DFT results

formula	symmetry	case	functional	average volume per atom [Å³ per atom]
tetragonal CaFeSb2	P4/nmm	at 3 GPa	r2SCAN	23